First-principles data

Within DFT (LDA), monoclinic Ba₂SnPbOs₂O₁₂ in C2, no. 5 (remark: doubtful: it includes the strain energy of another functional's geometry) is found to have a ΔH_mix relative to BaPbOsO₆ (P312) and BaSnOsO₆ (P312) of 4.575 meV/atom.